DFT results

Calculations on Zr<sub>2</sub>PdCu<sub>3</sub>Al<sub>2</sub> (No. 156) with MACE-MPA-0 (machine-learned potential) yield a ΔH<sub>f</sub> of -0.46 eV/atom.

Calculations on KYO<sub>2</sub> (No. 194) with TM yield a ΔH<sub>f</sub> of -2.87 eV/atom.

Calculations on Sr2CuO4 (I4/mmm) with r²SCAN+rVV10 yield a ΔH<sub>f</sub> of -2.09 eV/atom.

Calculations on FePb (P6/mmm) with MACE-MPA-0 (machine-learned potential) yield a ΔH<sub>f</sub> of 0.39 eV/atom.

With HSE06, we obtain for NiGaP (No. 216) (remark: doubtful: it includes the strain energy of another functional's geometry) a ΔH<sub>f</sub> of -0.35 eV/atom.

Calculations on Sr<sub>2</sub>CdO<sub>3</sub> (No. 139) with SevenNet-l3i5+D3(BJ) (machine-learned potential) yield a ΔH<sub>f</sub> of -2.26 eV/atom.

Calculations on CaZnGa<sub>2</sub>Si (No. 44) with PBEsol yield a ΔH<sub>f</sub> of -0.34 eV/atom.

Calculations on Rh2CdSn3 (Fmmm) with PET-MAD-S 1.6 (machine-learned potential) yield a ΔH<sub>f</sub> of -0.19 eV/atom.

Calculations on MgScCuPt (No. 99) with rSCAN yield a ΔH<sub>f</sub> of -0.66 eV/atom.

Calculations on H<sub>2</sub>Hg<sub>2</sub>O<sub>3</sub> (No. 164) with rVV10 yield a ΔH<sub>f</sub> of -0.57 eV/atom.

With r²SCAN+SOC, we obtain for Ga<sub>3</sub>AlSbAs<sub>3</sub> (No. 25) (remark: doubtful: it includes the strain energy of another functional's geometry) a ΔH<sub>f</sub> of -0.40 eV/atom.

Calculations on In<sub>3</sub>Au<sub>6</sub>Bi<sub>2</sub>Sb (No. 1) with optB88-vdW (remark: doubtful: it includes the strain energy of another functional's geometry) yield a ΔH<sub>f</sub> of -0.03 eV/atom.

With PBEsol, we obtain for IrLiIn<sub>2</sub> (No. 225) a ΔH<sub>f</sub> of -0.33 eV/atom.

With PBEsol, we obtain for VPt (No. 65) a ΔH<sub>f</sub> of -0.52 eV/atom.

With PBEsol, we obtain for PdNiAgIn<sub>2</sub> (No. 156) a ΔH<sub>f</sub> of -0.22 eV/atom.

Calculations on Pb4CdSTe4 (R-3m) with vdW-DF (remark: doubtful: it includes the strain energy of another functional's geometry) yield a ΔH<sub>f</sub> of -0.42 eV/atom.

With SevenNet-l3i5 (machine-learned potential), we obtain for MoW<sub>2</sub>Ru<sub>3</sub>Ni<sub>6</sub> (No. 12) a ΔH<sub>f</sub> of -0.02 eV/atom.

Calculations on BeSiP<sub>2</sub> (No. 33) with r²SCAN yield a ΔH<sub>f</sub> of -0.44 eV/atom.

With PBEsol, we obtain for LuVO4 (P2/c) a ΔH<sub>f</sub> of -2.97 eV/atom.

Calculations on Mg<sub>3</sub>Rh<sub>2</sub>Cu (No. 65) with PET-OMat-S (machine-learned potential) yield a ΔH<sub>f</sub> of -0.40 eV/atom.

Calculations on TlNO3 (R3m) with HSE06 yield a ΔH<sub>f</sub> of -0.55 eV/atom. In experiments on TlNO3 (Pnma), the formation enthalpy is -243.93 kJ/mol, or -0.50563 eV/atom (298 K).

With GAM, we obtain for Y<sub>4</sub>CuAg<sub>3</sub>Sn<sub>2</sub> (No. 8) (remark: doubtful: it relaxed to a cell whose proportions differ from the given one's by over 8%) a ΔH<sub>f</sub> of -0.26 eV/atom.

Calculations on CsLiCl2 (P4/nmm) with LDA yield a ΔH<sub>f</sub> of -2.23 eV/atom.

With rev-vdW-DF2, we obtain for AgGaSi<sub>5</sub> (No. 123) (remark: doubtful: it includes the strain energy of another functional's geometry) a ΔH<sub>f</sub> of 0.46 eV/atom.

With PET-OMat-S (machine-learned potential), we obtain for Ta<sub>3</sub>Mo<sub>2</sub> (No. 139) a ΔH<sub>f</sub> of -0.16 eV/atom.

With HSE06+D3(BJ), we obtain for SbAs<sub>5</sub>P<sub>6</sub> (No. 157) (remark: doubtful: it relaxed to a cell whose proportions differ from the given one's by over 8%) a ΔH<sub>f</sub> of 0.13 eV/atom.

With r²SCAN+D3(BJ)-ATM, we obtain for TiNb<sub>2</sub>TaC<sub>4</sub> (No. 47) a ΔH<sub>f</sub> of -0.83 eV/atom.

Calculations on BaMgIn3 (I-4m2) with PET-OMAD-S (machine-learned potential) yield a ΔH<sub>f</sub> of -0.39 eV/atom.

With PBEsol, we obtain for Sn<sub>2</sub>GeSiAs<sub>4</sub> (No. 121) (remark: doubtful: it relaxed to a cell whose proportions differ from the given one's by over 8%) a ΔH<sub>f</sub> of 0.15 eV/atom.

Calculations on MoCr<sub>7</sub> (No. 139) with PBEsol yield a ΔH<sub>f</sub> of 0.05 eV/atom.

With r²SCAN, we obtain for NaLi<sub>3</sub>TiS<sub>4</sub> (No. 215) a ΔH<sub>f</sub> of -1.52 eV/atom.

Calculations on AgMg2Ga (R3m) with LDA yield a ΔH<sub>f</sub> of -0.10 eV/atom.